WNi in R-3m | EAM (force field) (remark: without LO-TO splitting) | highest-frequency Γ mode without LO–TO splitting: 243 1/cm
Mo10Ge3Si3 in Fmm2 | MACE-MPA-0 (machine-learned potential) (remark: without LO-TO splitting) | highest-frequency Γ mode without LO–TO splitting: 387 1/cm
inverse Heusler Mn2CoAl | GGA-PBEsol (remark: doubtful; without LO-TO splitting) | highest-frequency Γ mode without LO–TO splitting: 381 1/cm
PbMgSeTe in R3m | PET-OMat-S (machine-learned potential) (remark: without LO-TO splitting) | highest-frequency Γ mode without LO–TO splitting: 204 1/cm
InAlSb2 in I-42d, +3% biaxial strain in the (001) plane, other dimensions held | PBE+D4 (remark: without LO-TO splitting) | highest-frequency Γ mode without LO–TO splitting: 287 1/cm
Cd2HgS3 in Imm2, -2.25% biaxial strain in the (001) plane, other dimensions held | Stillinger-Weber (force field) (remark: without LO-TO splitting) | highest-frequency Γ mode without LO–TO splitting: 390 1/cm
LiAlO2 in P41212, +0.8% biaxial strain in the (001) plane | GGA-PBEsol (remark: without LO-TO splitting) | highest-frequency Γ mode without LO–TO splitting: 823 1/cm
Al5P2As2Sb in R3m | GFN1-xTB (tight binding) (remark: without LO-TO splitting) | highest-frequency Γ mode without LO–TO splitting: 421 1/cm
Ta3Li in Pm-3n | PET-OMat-S (machine-learned potential) (remark: without LO-TO splitting) | highest-frequency Γ mode without LO–TO splitting: 446 1/cm
Na3As-type Na3Sb, +0.75% biaxial strain in the (0001) plane | r²SCAN (remark: without LO-TO splitting) | highest-frequency Γ mode without LO–TO splitting: 203 1/cm
Mg2SSe in R-3m | DFT-LDA (remark: without LO-TO splitting) | highest-frequency Γ mode without LO–TO splitting: 352 1/cm
LiRuCd2 in Fm-3m | GGA-PBE (remark: without LO-TO splitting) | highest-frequency Γ mode without LO–TO splitting: 317 1/cm